Simulation summary

Crystal	System	Method	Remark	Result
silicon (100) surface in the 2×1 reconstruction with one chlorine atom at each end of every dimer	etch step Cl2(g) → Cl (on a further Si) + Cl (on a further Si), with the surface's Si-Si parted (the first reaction of Cl2 near the C-Si back bond of (*Si)2CCl2; once the site has reacted with 1 Cl2; C in place of the reacting Si atom), 1.18 nm² cell	r²SCAN+rVV10	not checked against measurements; includes the strain of a crowded layer	reactant adsorption energy (negative if bound) -0.22 eV; E(product) − E(separated reactants) -1.68 eV
Si(001)-(2×1):Cl surface, apart from the reacting sites	reaction C2H2(g) → C2H2* (addition to dangling bonds; one C atom bonds to each site) at the two atoms of one dimer (bare Ge and bare Ge), 2.36 nm² cell	rev-vdW-DF2//r²SCAN+rVV10	not checked against measurements	adsorption energy before reaction (negative if bound) -0.68 eV; energy of the product relative to the separated reactants -1.93 eV
(0001) surface of β-Si3N4 covered by 6.0 NH2 and 6.0 NH per nm²	reaction N-Hf(NH2)2(NMe2)* + NH3 → N-Hf(NH2)3* + HNMe2 (co-reactant's ligand exchange; following N-H* + Hf(NMe2)4 → N-Hf(NMe2)3* + HNMe2 and then N-Hf(NMe2)3* + NH3 → N-Hf(NH2)(NMe2)2* + HNMe2 and then N-Hf(NH2)(NMe2)2* + NH3 → N-Hf(NH2)2(NMe2)* + HNMe2; the grafted Hf is bonded to one N, one NH and one NH2 of the surface), 1.50 nm² cell	r²SCAN+rVV10	not checked against measurements	adsorption energy before reaction (negative if bound) -0.73 eV; energy of the separated products relative to the separated reactants 0.32 eV; energy of the separated products relative to the separated reactants, at the best site found 0.15 eV; reaction energy to the adsorbed product state, referenced to the separated reactants, before desorption -0.49 eV; desorption energy E_des (gaseous product) 0.82 eV
F-terminated α-cristobalite SiO2(101) (4.9 F nm⁻²)	etch step (*O)3SiF + CF2(g) → (*O)2SiF-CF2-*O (CF2 inserting into the Si-O back bond), 1.63 nm² cell	RPBE//r²SCAN+rVV10	not checked against measurements	reactant adsorption energy (negative if bound) 0.07 eV; E(product) − E(separated reactants) 0.07 eV
amorphous InGaZnO4 with 6.9 OH/nm²	reaction O-Ta(NMe2)4* + H2O → O-Ta(NMe2)3(OH)* + HNMe2 (co-reactant's ligand exchange; following O-H* + Ta(NMe2)5 → O-Ta(NMe2)4* + HNMe2; the grafted Ta is bonded to two O of the surface), 1.16 nm² cell	rev-vdW-DF2//r²SCAN+rVV10	not checked against measurements; one patch of a glass that a learned potential made	adsorption energy before reaction (negative if bound) -0.76 eV; energy of the separated products relative to the separated reactants -0.65 eV; reaction energy to the adsorbed product state, referenced to the separated reactants, before desorption -0.86 eV; desorption energy E_des (gaseous product) 0.22 eV
hydroxylated monoclinic HfO2(-111) with 2.3 terminal and 2.3 bridging OH/nm²	reaction O-HfCl3* + H2O → O-HfCl2(OH)* + HCl (co-reactant's ligand exchange; following O-H* + HfCl4 → O-HfCl3* + HCl; the grafted Hf is bonded to two O and one OH of the surface), 1.31 nm² cell	rev-vdW-DF2//r²SCAN+rVV10	not checked against measurements	adsorption energy before reaction (negative if bound) -1.28 eV; energy of the separated products relative to the separated reactants -0.14 eV
H-covered 4H-SiC(000-1) with bilayer steps, apart from the reacting sites	reaction C3H8(g) → CH(CH3)2* + H* (dissociative adsorption) at two neighbouring atoms of a step's edge (bare Si and bare Si), 2.62 nm² cell	RPBE//r²SCAN+rVV10	not checked against measurements; a structure isn't fully relaxed; its electronic state is in doubt	adsorption energy before reaction (negative if bound) 0.17 eV; energy of the product relative to the separated reactants -1.39 eV
uncovered (10-10) face of ZnO in the wurtzite structure	reaction MoO2Cl2 → MoO2Cl* + Cl* (dissociative adsorption), 1.34 nm² cell	rev-vdW-DF2//r²SCAN+rVV10	not checked against measurements	adsorption energy before reaction (negative if bound) -2.00 eV; energy of the product relative to the separated reactants -2.64 eV
otherwise clean GaN(10-10) surface	reaction AlCl3(g) + NH2* → NH(AlCl2)* + HCl(g) (exchange with a surface group; the two bonds swap partners) at a surface Ga atom, a neighbouring N bears H, 1.32 nm² cell	ωB97M-V//r²SCAN+rVV10	not checked against measurements	adsorption energy before reaction (negative if bound) -3.14 eV; energy of the separated products relative to the separated reactants -1.43 eV
hydroxylated bixbyite In2O3(111) with 3.4 bridging OH/nm²	reaction O-H* + ZnCl2 → O-ZnCl* + HCl (first ligand exchange), 1.78 nm² cell	RPBE//r²SCAN+rVV10	not checked against measurements	adsorption energy before reaction (negative if bound) -0.92 eV; energy of the separated products relative to the separated reactants 0.43 eV; reaction energy to the adsorbed product state, referenced to the separated reactants, before desorption 0.45 eV; desorption energy E_des (gaseous product) -0.03 eV
otherwise hydrogen-covered germanium (110) surface	reaction SiHCl3(g) → SiHCl2* + Cl* (dissociative adsorption) at two bonded surface atoms (bare Ge and bare Ge), 1.36 nm² cell	RPBE//r²SCAN+rVV10	not checked against measurements	adsorption energy before reaction (negative if bound) 0.24 eV; energy of the product relative to the separated reactants -0.38 eV
Al2O3(0001) (α phase, bare surface)	etch step *Al + *OH + HCl(g) → *Al-Cl + H2O(g) (HCl turning OH into H2O; once the site has reacted with 1 HCl), 1.37 nm² cell	r²SCAN+rVV10	not checked against measurements	adsorption energy before reaction (negative if bound) -0.93 eV; ΔE (separated reactants → separated products) 0.65 eV; reaction energy to the adsorbed products, referenced to the separated reactants, excluding desorption -0.93 eV; desorption energy of the product molecule 1.58 eV